Simulation summary

We ran r2SCAN+rVV10 on RbAg2SbSe4 [I-42m, #121] and found that its antimony 5p occupation number per atom is 2.6, its selenium 4p occupation number per atom is 4.7 and its centre of gravity of the occupied Se 4p states with respect to the top of the valence band is -2.97 eV.